Relaxed structures from a DFT study of these cases:
- tetrakis(dimethylamido)hafnium adsorbed on a full inhibitor layer of 1-hexene (bound by BuCHCH2 → C6H11* + ½ H2; 4.4 per nm²) on bare Ru(0001)
- the reaction Hf(NMe2)4 → C8H23HfN4* + H* (by C-H scission; Hf(NMe2)4 = tetrakis(dimethylamido)hafnium) at a full inhibitor layer of 1-hexene (bound by BuCHCH2 → C6H11* + ½ H2; 4.4 per nm²) on bare Ru(0001)
- the reaction Hf(NMe2)4 → Hf(NMe2)3* + NMe2* (Hf(NMe2)4 = tetrakis(dimethylamido)hafnium) at a full inhibitor layer of 1-hexene (bound by BuCHCH2 → C6H11* + ½ H2; 4.4 per nm²) on bare Ru(0001)
- tetrakis(dimethylamido)hafnium adsorbed on a full inhibitor layer of 1-hexene (bound by BuCHCH2 → C6H11* + ½ H2; 4.4 per nm²), less one molecule per cell, on bare Ru(0001)
- the reaction Hf(NMe2)4 → C8H23HfN4* + H* (by C-H scission; Hf(NMe2)4 = tetrakis(dimethylamido)hafnium) at a full inhibitor layer of 1-hexene (bound by BuCHCH2 → C6H11* + ½ H2; 4.4 per nm²), less one molecule per cell, on bare Ru(0001)
- the reaction Hf(NMe2)4 → Hf(NMe2)3* + NMe2* (Hf(NMe2)4 = tetrakis(dimethylamido)hafnium) at a full inhibitor layer of 1-hexene (bound by BuCHCH2 → C6H11* + ½ H2; 4.4 per nm²), less one molecule per cell, on bare Ru(0001)

They can include metastable forms and reference structures, such as a clean host or a free molecule. Learned potentials proposed many of the starting structures, and made any amorphous part.

A slab (C50H101HfN4Ru100), relaxed in r2SCAN+rVV10 with the first 50 atoms held:
256
Lattice="13.485 0 0 -6.7425 11.6784 0 0 0 32.5" pbc="T T F"
Ru 0 1.557 6
Ru 2.697 1.557 6
Ru 5.394 1.557 6
Ru 8.091 1.557 6
Ru 10.788 1.557 6
Ru -1.349 3.893 6
Ru 1.348 3.893 6
Ru 4.045 3.893 6
Ru 6.742 3.893 6
Ru 9.439 3.893 6
Ru -2.697 6.229 6
Ru 0 6.229 6
Ru 2.697 6.229 6
Ru 5.394 6.229 6
Ru 8.091 6.229 6
Ru -4.046 8.564 6
Ru -1.349 8.564 6
Ru 1.348 8.564 6
Ru 4.045 8.564 6
Ru 6.742 8.564 6
Ru -5.394 10.9 6
Ru -2.697 10.9 6
Ru 0 10.9 6
Ru 2.697 10.9 6
Ru 5.394 10.9 6
Ru 1.348 0.779 8.126
Ru 4.045 0.779 8.126
Ru 6.742 0.779 8.126
Ru 9.439 0.779 8.126
Ru 12.136 0.779 8.126
Ru 0 3.114 8.126
Ru 2.697 3.114 8.126
Ru 5.394 3.114 8.126
Ru 8.091 3.114 8.126
Ru 10.788 3.114 8.126
Ru -1.349 5.45 8.126
Ru 1.348 5.45 8.126
Ru 4.045 5.45 8.126
Ru 6.742 5.45 8.126
Ru 9.439 5.45 8.126
Ru -2.697 7.786 8.126
Ru 0 7.786 8.126
Ru 2.697 7.786 8.126
Ru 5.394 7.786 8.126
Ru 8.091 7.786 8.126
Ru -4.046 10.121 8.126
Ru -1.349 10.121 8.126
Ru 1.348 10.121 8.126
Ru 4.045 10.121 8.126
Ru 6.742 10.121 8.126
Ru 2.712 1.559 10.202
Ru 5.382 1.556 10.23
Ru -1.349 3.884 10.242
Ru 1.331 3.889 10.243
Ru 6.737 3.891 10.247
Ru -2.701 6.226 10.185
Ru 2.704 6.224 10.19
Ru 5.383 6.23 10.249
Ru -4.025 8.559 10.238
Ru -5.392 10.91 10.242
Ru -2.705 10.918 10.237
Ru 2.7 10.911 10.234
Ru 8.081 1.55 10.272
Ru -0.005 1.55 10.262
Ru 10.773 1.556 10.252
Ru 4.052 3.901 10.269
Ru 9.429 3.9 10.256
Ru 0.012 6.238 10.26
Ru 8.115 6.235 10.266
Ru -1.357 8.549 10.251
Ru 1.361 8.558 10.27
Ru 4.03 8.558 10.252
Ru 6.74 8.572 10.262
Ru 0 10.913 10.259
Ru 5.387 10.903 10.255
Ru 1.355 0.773 12.349
Ru 6.757 0.791 12.333
Ru 9.426 0.819 12.302
Ru 0.006 3.139 12.285
Ru 2.649 3.095 12.263
Ru 8.108 3.122 12.294
Ru 10.754 3.081 12.289
Ru -1.344 5.423 12.297
Ru 4.024 5.444 12.321
Ru 6.747 5.447 12.306
Ru -0.003 7.784 12.29
Ru 8.028 7.772 12.322
Ru -1.358 10.094 12.292
Ru 4.018 10.132 12.317
Ru 6.738 10.159 12.298
Ru 3.984 0.787 12.367
Ru 12.124 0.815 12.393
Ru 5.394 3.142 12.357
Ru 1.315 5.43 12.357
Ru 9.434 5.422 12.378
Ru 5.43 7.805 12.368
Ru -4.031 10.11 12.372
Ru 1.327 10.115 12.377
Ru -2.691 7.824 12.494
Ru 2.697 7.836 12.474
C 5.264 1.541 13.763
C -2.681 6.228 13.768
C 2.63 6.257 13.77
C 0.121 0.211 13.853
C 6.855 7.151 13.864
C -2.747 9.29 13.889
C 2.612 9.276 13.887
H 6.215 0.927 14.112
H -1.62 5.727 14.052
H 3.626 5.702 14.106
H 6.849 6.046 14.193
H -1.773 9.854 14.183
H 3.532 9.851 14.259
H 6.851 10.827 14.256
C 5.15 2.738 14.531
C 1.517 5.794 14.529
C 12.727 1.071 14.56
C 9.801 5.636 14.581
C 5.938 7.906 14.622
C 1.41 9.616 14.556
C -3.853 9.766 14.625
H -0.44 2.115 14.655
H 10.486 3.603 14.741
H 0.697 8.798 14.7
H 6.15 8.968 14.74
H 4.141 3.046 14.802
H 0.788 6.548 14.836
H -4.646 9.047 14.836
H 2.23 3.834 15.03
H 9.034 6.298 14.979
H 7.127 2.625 15.335
H 6.463 4.245 15.301
H -2.902 11.535 15.339
H 1.883 11.571 15.297
C 10.097 4.399 15.4
H -4.645 11.591 15.399
C 6.205 3.2 15.504
H 0.574 4.144 15.496
C 1.569 4.604 15.452
H 4.712 11.315 15.539
H 4.05 7.65 15.609
C 1.309 10.687 15.606
C -3.788 10.933 15.571
H 5.114 6.251 15.698
C 5.098 7.348 15.733
H 0.261 11.003 15.674
C 11.95 0.591 15.757
H 9.16 4.007 15.813
H 11.16 1.309 16.006
H -1.417 4.944 16.063
C -2.365 4.627 16.516
H 6.867 11.283 16.697
H 4.526 1.324 16.821
H 3.057 5.33 16.828
H -2.289 8.951 16.775
C 12.912 0.416 16.941
C 2.021 4.971 16.864
H 1.602 8.07 16.878
H 0.045 1.319 17.037
C 5.758 3.078 16.962
H 11.329 3.667 17.01
H 2.871 10.112 16.988
C 1.777 10.212 16.988
C -3.769 10.49 17.036
H 6.224 0.986 17.063
H 4.887 3.727 17.13
H -2.976 6.613 17.087
C 5.594 7.843 17.094
H 5.528 8.939 17.115
H 1.423 5.816 17.227
H 6.659 7.601 17.211
H 0.089 8.884 17.209
H -4.616 9.814 17.222
H -1.642 10.497 17.288
C 5.411 1.654 17.375
C 1.158 8.894 17.448
C -2.475 9.801 17.443
H 2.47 2.956 17.484
H 6.554 3.465 17.606
C -2.765 5.652 17.57
H 1.541 10.996 17.716
H -3.932 11.364 17.679
H 9.735 1.579 17.777
H 0.857 3.501 17.911
C 1.906 3.821 17.856
H 8.01 1.763 18.097
H 9.79 5.338 18.061
H -0.743 6.173 18.141
H 3.731 7.374 18.05
H 9.075 3.178 18.151
H 4.796 10.968 18.153
C 12.245 0.12 18.275
H 4.985 6.183 18.311
C 4.801 7.263 18.256
C 9.006 2.115 18.403
H 11.644 0.982 18.587
C -1.666 5.819 18.611
C 5.171 1.509 18.871
C 1.347 8.66 18.941
C -2.496 9.327 18.888
H 7.144 5.337 18.994
H -3.27 8.571 19.033
H 4.896 0.486 19.135
H -1.451 4.865 19.099
H 7.069 10.548 19.105
H 4.367 2.169 19.205
C 2.397 4.209 19.244
H 3.453 4.496 19.221
H 0.978 7.677 19.248
H 2.4 8.725 19.224
H -1.542 8.889 19.186
H 6.068 1.766 19.442
H -1.941 6.533 19.387
C 6.516 11.456 19.359
H 0.504 0.584 19.475
H 0.809 9.414 19.521
H 1.836 5.066 19.628
C 5.14 7.918 19.587
H 4.881 8.98 19.574
H -2.716 10.152 19.571
H 3.005 11.532 19.646
H 8.82 6.994 19.717
N 9.238 1.905 19.817
H 6.209 7.846 19.8
H 6.963 3.841 19.92
H 8.036 0.165 19.971
H 2.288 3.391 19.959
C 7.204 4.907 20.007
C 9.058 0.515 20.19
H -1.07 2.335 20.287
H 6.037 11.299 20.328
H 4.601 7.452 20.415
H -0.134 3.796 20.647
N 8.517 5.097 20.588
H 6.41 5.379 20.607
C 8.85 6.495 20.7
C -0.833 3.058 21.069
H -3.631 6.628 21.108
Hf 9.474 3.399 21.185
H 9.232 0.376 21.26
H 8.143 7.03 21.353
N -2.038 3.685 21.553
H -0.293 2.529 21.87
H -1.173 5.533 22.138
C -1.77 4.703 22.548
H 6.761 3.616 22.593
N 8.642 2.742 22.926
H -2.706 5.131 22.931
C 7.279 3.001 23.335
H -1.226 4.298 23.415
H 6.705 2.07 23.457
H 10.387 1.783 23.588
C 9.351 1.94 23.899
H 8.884 0.951 24.03
H 7.234 3.538 24.295
H 9.368 2.42 24.889

A slab (C50H101HfN4Ru100), relaxed in r2SCAN+rVV10 with the first 50 atoms held:
256
Lattice="13.485 0 0 -6.7425 11.6784 0 0 0 32.5" pbc="T T F"
Ru 0 1.557 6
Ru 2.697 1.557 6
Ru 5.394 1.557 6
Ru 8.091 1.557 6
Ru 10.788 1.557 6
Ru -1.349 3.893 6
Ru 1.348 3.893 6
Ru 4.045 3.893 6
Ru 6.742 3.893 6
Ru 9.439 3.893 6
Ru -2.697 6.229 6
Ru 0 6.229 6
Ru 2.697 6.229 6
Ru 5.394 6.229 6
Ru 8.091 6.229 6
Ru -4.046 8.564 6
Ru -1.349 8.564 6
Ru 1.348 8.564 6
Ru 4.045 8.564 6
Ru 6.742 8.564 6
Ru -5.394 10.9 6
Ru -2.697 10.9 6
Ru 0 10.9 6
Ru 2.697 10.9 6
Ru 5.394 10.9 6
Ru 1.348 0.779 8.126
Ru 4.045 0.779 8.126
Ru 6.742 0.779 8.126
Ru 9.439 0.779 8.126
Ru 12.136 0.779 8.126
Ru 0 3.114 8.126
Ru 2.697 3.114 8.126
Ru 5.394 3.114 8.126
Ru 8.091 3.114 8.126
Ru 10.788 3.114 8.126
Ru -1.349 5.45 8.126
Ru 1.348 5.45 8.126
Ru 4.045 5.45 8.126
Ru 6.742 5.45 8.126
Ru 9.439 5.45 8.126
Ru -2.697 7.786 8.126
Ru 0 7.786 8.126
Ru 2.697 7.786 8.126
Ru 5.394 7.786 8.126
Ru 8.091 7.786 8.126
Ru -4.046 10.121 8.126
Ru -1.349 10.121 8.126
Ru 1.348 10.121 8.126
Ru 4.045 10.121 8.126
Ru 6.742 10.121 8.126
Ru 2.713 1.559 10.201
Ru 5.382 1.556 10.23
Ru -1.35 3.884 10.242
Ru 1.332 3.889 10.244
Ru 6.736 3.891 10.247
Ru -2.7 6.227 10.185
Ru 2.704 6.225 10.19
Ru 5.382 6.23 10.248
Ru -4.024 8.559 10.238
Ru -5.39 10.909 10.24
Ru -2.704 10.918 10.237
Ru 2.7 10.911 10.234
Ru -0.005 1.55 10.262
Ru 8.081 1.55 10.272
Ru 10.774 1.556 10.252
Ru 4.052 3.901 10.269
Ru 9.429 3.9 10.255
Ru 0.012 6.237 10.26
Ru 8.117 6.235 10.264
Ru -1.356 8.549 10.252
Ru 1.36 8.558 10.271
Ru 4.031 8.557 10.252
Ru 6.74 8.573 10.262
Ru 0.001 10.913 10.259
Ru 5.388 10.903 10.254
Ru 1.355 0.773 12.347
Ru 6.758 0.791 12.333
Ru 9.426 0.819 12.302
Ru 0.006 3.137 12.285
Ru 2.65 3.094 12.263
Ru 8.108 3.121 12.294
Ru 10.753 3.08 12.289
Ru -1.343 5.422 12.298
Ru 4.025 5.444 12.321
Ru 6.748 5.446 12.303
Ru -0.003 7.783 12.291
Ru 8.028 7.772 12.321
Ru -1.356 10.093 12.293
Ru 4.021 10.131 12.315
Ru 6.74 10.159 12.297
Ru 3.985 0.787 12.368
Ru 12.126 0.816 12.392
Ru 5.394 3.142 12.357
Ru 1.316 5.429 12.359
Ru 9.434 5.42 12.377
Ru 5.432 7.804 12.369
Ru -4.03 10.11 12.374
Ru 1.328 10.115 12.377
Ru -2.691 7.825 12.494
Ru 2.696 7.836 12.475
C 5.266 1.54 13.763
C -2.683 6.228 13.766
C 2.632 6.256 13.77
C 0.124 0.217 13.856
C 6.859 7.156 13.868
C -2.748 9.29 13.893
C 2.615 9.277 13.887
H 6.218 0.927 14.113
H -1.621 5.73 14.051
H 3.631 5.702 14.105
H 6.853 6.055 14.2
H -1.777 9.852 14.189
H 3.537 9.855 14.253
H 6.852 10.836 14.263
C 5.151 2.737 14.531
C 1.522 5.791 14.531
C 12.727 1.082 14.555
H -0.439 2.126 14.647
C 9.799 5.635 14.578
C 5.945 7.914 14.624
C 1.421 9.627 14.564
C -3.856 9.765 14.628
H 0.7 8.818 14.712
H 6.152 8.978 14.735
H 4.141 3.045 14.801
H 10.47 3.595 14.751
H 0.793 6.545 14.839
H -4.651 9.048 14.835
H 2.23 3.827 15.026
H 9.03 6.297 14.971
H 7.13 2.631 15.333
H 6.461 4.249 15.295
H -2.901 11.531 15.345
H 1.925 11.578 15.292
C 10.101 4.404 15.406
H -4.644 11.601 15.375
C 6.207 3.204 15.502
H 0.582 4.148 15.513
C 1.58 4.602 15.454
H 4.704 11.333 15.531
H 4.052 7.659 15.602
C 1.338 10.706 15.607
C -3.795 10.937 15.567
C 11.944 0.608 15.75
H 5.12 6.265 15.708
C 5.101 7.362 15.735
H 0.296 11.04 15.678
H 9.169 4.028 15.844
H 11.156 1.33 15.992
H -1.403 4.965 16.01
C -2.335 4.647 16.495
H 6.857 11.299 16.694
H 4.542 1.321 16.833
H 3.089 5.326 16.807
H -2.325 8.96 16.845
C 12.902 0.432 16.936
C 2.053 4.97 16.86
H 1.543 8.095 16.91
H 0.035 1.334 17.036
C 5.762 3.086 16.961
H -2.104 3.695 16.994
H 2.891 10.088 16.981
C 1.802 10.231 16.991
C -3.806 10.51 17.037
H 6.244 0.997 17.069
H 4.886 3.728 17.126
H -3.044 6.604 17.052
C 5.583 7.866 17.097
H 5.526 8.963 17.108
H 1.462 5.817 17.23
H 6.643 7.614 17.234
H 0.065 8.974 17.238
H -4.657 9.838 17.215
H -1.684 10.52 17.323
C 5.427 1.661 17.381
H 2.512 2.958 17.485
C -2.713 5.683 17.545
C 1.136 8.944 17.471
C -2.522 9.83 17.484
H 6.555 3.482 17.603
H 1.603 11.032 17.712
H -3.982 11.394 17.664
H 9.722 1.598 17.8
H 0.902 3.502 17.921
C 1.949 3.824 17.857
H -0.728 6.461 17.901
H 3.699 7.43 18.028
H 7.998 1.79 18.121
H 9.065 3.204 18.149
H 9.919 5.321 18.135
H 4.776 10.987 18.143
C 12.229 0.135 18.268
H 4.929 6.22 18.309
C 4.764 7.302 18.25
C 8.995 2.146 18.418
C -1.536 5.982 18.463
H 11.633 0.999 18.58
C 5.195 1.522 18.879
H -1.142 5.061 18.899
C -2.572 9.4 18.943
C 1.323 8.722 18.967
H 6.964 5.307 19.057
H -3.337 8.636 19.091
H 7.043 10.551 19.097
H 4.945 0.496 19.154
H 4.379 2.167 19.212
C 2.45 4.222 19.239
H 3.507 4.503 19.207
H 2.379 8.763 19.245
H -1.81 6.647 19.283
H 0.931 7.753 19.286
H -1.619 8.989 19.28
H 6.09 1.803 19.443
C 6.498 11.464 19.352
H 0.493 0.585 19.468
H 8.707 6.971 19.471
H 0.808 9.497 19.54
H 1.895 5.084 19.619
C 5.095 7.953 19.585
H 4.853 9.019 19.568
H -2.824 10.243 19.592
H 2.986 11.579 19.707
N 9.23 1.957 19.836
H 6.16 7.864 19.813
H 8.018 0.23 20.015
H 2.342 3.411 19.963
H 6.869 3.873 20.087
C 7.118 4.941 20.085
C 9.04 0.578 20.234
H -1.082 2.331 20.228
H 6.018 11.309 20.321
H -0.117 3.809 20.397
H 4.537 7.497 20.405
N 8.481 5.159 20.526
C 8.831 6.557 20.486
H 6.385 5.454 20.727
H -3.612 6.707 20.776
C -0.811 3.132 20.916
Hf 9.506 3.502 21.137
H 8.202 7.161 21.158
H 9.207 0.461 21.308
N -1.993 3.822 21.37
H -0.252 2.687 21.755
H -1.106 5.712 21.757
C -1.683 4.922 22.262
H -2.602 5.386 22.646
H 6.857 3.621 22.677
N 8.801 2.862 22.939
H -1.102 4.591 23.136
C 7.444 3.054 23.405
H 10.623 2.016 23.549
H 6.934 2.093 23.571
C 9.596 2.134 23.905
H 9.186 1.129 24.092
H 7.412 3.607 24.356
H 9.635 2.652 24.875

A slab (C50H101HfN4Ru100), relaxed in r2SCAN+rVV10 with the first 50 atoms held:
256
Lattice="13.485 0 0 -6.7425 11.6784 0 0 0 32.5" pbc="T T F"
Ru 0 1.557 6
Ru 2.697 1.557 6
Ru 5.394 1.557 6
Ru 8.091 1.557 6
Ru 10.788 1.557 6
Ru -1.349 3.893 6
Ru 1.348 3.893 6
Ru 4.045 3.893 6
Ru 6.742 3.893 6
Ru 9.439 3.893 6
Ru -2.697 6.229 6
Ru 0 6.229 6
Ru 2.697 6.229 6
Ru 5.394 6.229 6
Ru 8.091 6.229 6
Ru -4.046 8.564 6
Ru -1.349 8.564 6
Ru 1.348 8.564 6
Ru 4.045 8.564 6
Ru 6.742 8.564 6
Ru -5.394 10.9 6
Ru -2.697 10.9 6
Ru 0 10.9 6
Ru 2.697 10.9 6
Ru 5.394 10.9 6
Ru 1.348 0.779 8.126
Ru 4.045 0.779 8.126
Ru 6.742 0.779 8.126
Ru 9.439 0.779 8.126
Ru 12.136 0.779 8.126
Ru 0 3.114 8.126
Ru 2.697 3.114 8.126
Ru 5.394 3.114 8.126
Ru 8.091 3.114 8.126
Ru 10.788 3.114 8.126
Ru -1.349 5.45 8.126
Ru 1.348 5.45 8.126
Ru 4.045 5.45 8.126
Ru 6.742 5.45 8.126
Ru 9.439 5.45 8.126
Ru -2.697 7.786 8.126
Ru 0 7.786 8.126
Ru 2.697 7.786 8.126
Ru 5.394 7.786 8.126
Ru 8.091 7.786 8.126
Ru -4.046 10.121 8.126
Ru -1.349 10.121 8.126
Ru 1.348 10.121 8.126
Ru 4.045 10.121 8.126
Ru 6.742 10.121 8.126
Ru 2.708 1.56 10.195
Ru 5.379 1.554 10.224
Ru -1.351 3.868 10.239
Ru 1.33 3.887 10.237
Ru -2.707 6.231 10.202
Ru 2.706 6.224 10.183
Ru 5.387 6.228 10.241
Ru -4.036 8.571 10.214
Ru -1.361 8.551 10.244
Ru -5.394 10.908 10.221
Ru -2.708 10.919 10.224
Ru 0.009 10.914 10.25
Ru 2.701 10.897 10.236
Ru -0.008 1.56 10.265
Ru 8.08 1.55 10.27
Ru 10.78 1.57 10.273
Ru 4.053 3.896 10.267
Ru 6.731 3.886 10.262
Ru 9.459 3.893 10.27
Ru 0.003 6.238 10.262
Ru 8.116 6.239 10.266
Ru 1.366 8.563 10.272
Ru 4.028 8.56 10.257
Ru 6.747 8.558 10.253
Ru 5.377 10.898 10.259
Ru 9.39 0.732 12.318
Ru 1.353 0.776 12.333
Ru 3.986 0.783 12.348
Ru 6.747 0.787 12.321
Ru -0.013 3.143 12.292
Ru 2.639 3.08 12.257
Ru 8.109 3.154 12.316
Ru 1.306 5.415 12.332
Ru 4.032 5.434 12.307
Ru -1.368 5.454 12.303
Ru 6.744 5.456 12.297
Ru 9.479 5.508 12.306
Ru 0.001 7.804 12.293
Ru 8.042 7.763 12.337
Ru -4.03 10.113 12.349
Ru -1.364 10.116 12.261
Ru 4.013 10.107 12.296
Ru 6.743 10.137 12.28
Ru 12.171 0.765 12.448
Ru 5.377 3.131 12.365
Ru 5.425 7.796 12.367
Ru 1.333 10.093 12.415
Ru 10.706 3.154 12.457
Ru -2.689 7.811 12.498
Ru 2.713 7.81 12.472
H 10.848 1.557 13.274
C 2.643 6.192 13.734
C 0.194 0.062 13.821
C 5.23 1.529 13.768
C 6.862 7.124 13.867
C -2.781 9.322 13.857
C -2.295 6.473 14.032
C 2.353 9.066 14.011
H 6.167 0.909 14.114
H 8.377 3.553 14.092
H 3.652 5.633 14.068
H -1.379 5.697 14.068
H 6.967 10.617 14.118
H 6.869 6.003 14.166
H -1.815 9.872 14.156
C 9.531 3.374 14.335
H 0.346 8.273 14.275
C 0.982 9.199 14.373
H 9.702 0.599 14.524
C 5.077 2.715 14.543
C 1.538 5.696 14.488
C 5.911 7.81 14.647
C -3.891 9.799 14.59
C 12.786 0.754 14.658
H 9.822 4.379 14.66
H 3.102 9.528 14.672
H 8.044 1.157 14.833
H 4.054 3.001 14.782
H 2.245 3.699 14.821
H 6.059 8.876 14.804
H -4.689 9.087 14.805
H -0.473 1.8 14.861
H 0.829 6.431 14.87
H 2.1 0.012 15.221
C 9.063 1.182 15.236
H 0.602 3.98 15.335
C 1.599 4.441 15.313
C -2.65 6.581 15.338
H 4.692 10.901 15.347
H -2.914 11.547 15.311
H 7.038 2.71 15.391
H 6.266 4.273 15.362
H -0.433 10.435 15.436
N 9.55 2.509 15.469
C 6.081 3.213 15.55
H 4.012 7.342 15.529
C -3.843 10.997 15.498
H 5.201 6.06 15.642
H -3.416 7.311 15.592
C 0.54 9.959 15.599
C 5.075 7.147 15.706
C 12.024 0.056 15.753
H 1.25 10.765 15.778
H 8.352 5.095 16.043
H 9.071 0.599 16.165
H 11.324 0.763 16.2
H -1.023 5.528 16.252
C -2.053 5.825 16.49
H 6.684 10.281 16.513
H 4.704 1.143 16.622
H -2.591 4.869 16.637
H -0.175 8.206 16.593
H -1.128 2.849 16.703
C 2.072 4.689 16.738
H 3.046 5.193 16.712
H 2.205 7.808 16.754
C 0.454 9.07 16.835
C 6.228 11.221 16.843
H 0.317 0.248 16.949
C 5.638 3.032 17.001
C 8.105 5.501 17.031
H -2.461 9.142 16.989
C -3.977 10.644 16.976
H 7.014 5.572 17.09
H 8.506 6.524 17.062
C 5.432 7.649 17.107
H -4.816 9.952 17.113
H 3.005 2.812 17.203
H 4.744 3.637 17.18
H 1.382 5.392 17.225
H 6.52 7.736 17.212
H 5.038 8.662 17.215
H 6.324 1.033 17.283
C 5.377 1.578 17.366
H 1.287 2.8 17.365
C 1.778 8.577 17.406
H 2.504 9.399 17.424
Hf 9.43 2.896 17.545
H -1.9 10.725 17.461
H -4.238 11.548 17.54
C 2.166 3.412 17.56
H -0.075 9.62 17.62
C -2.732 10.026 17.573
H 6.412 3.431 17.669
H -1.543 7.525 17.704
C -0.998 2.776 17.787
C -2.103 6.597 17.81
H -0.352 1.913 17.993
H -3.138 6.897 18.001
H 2.671 11.56 17.963
H -0.455 3.667 18.12
N 8.653 4.68 18.092
H 5.286 5.763 18.137
H 3.799 6.668 18.091
H 4.769 10.287 18.133
C 4.878 6.776 18.225
C 5.563 11.039 18.199
H 11.796 0.289 18.464
N 11.224 2.634 18.462
H 3.696 1.361 18.734
C 8.798 0.178 18.815
C 4.784 1.398 18.764
N 8.455 1.582 18.763
H -0.53 5.548 18.816
H 0.879 7.189 18.805
C 1.571 8.035 18.815
H 1.155 11.222 18.815
C 2.295 3.697 19.049
C -1.571 5.832 19.01
C -2.921 9.667 19.037
H 7.064 9.716 19.043
H -2.132 4.901 19.099
H 5.123 0.476 19.236
H -3.674 8.883 19.156
H 3.231 4.219 19.269
H 2.496 7.701 19.283
C 6.555 10.652 19.286
H 5.059 2.225 19.421
H 1.477 4.339 19.389
C 8.469 5.271 19.395
H 8.827 6.311 19.42
H -6.16 11.422 19.395
H 1.134 8.804 19.459
H -1.997 9.309 19.495
C 5.174 7.328 19.611
H -3.264 10.535 19.607
H 2.272 2.787 19.652
H 7.407 5.291 19.688
H 4.732 8.319 19.743
H 2.634 11.608 19.72
H 6.25 7.431 19.772
C 11.421 2.452 19.885
H 7.331 2.958 19.896
C 7.769 1.964 19.983
H 12.028 1.559 20.096
H 6.961 1.263 20.216
H 9.016 4.713 20.159
H -1.533 3.305 20.334
C -1.631 6.599 20.323
H -1.006 7.493 20.294
H 6.069 10.525 20.255
H 10.467 2.339 20.402
H 4.78 6.678 20.396
H -2.65 6.918 20.554
H 8.445 1.963 20.855
H -1.28 5.979 21.151
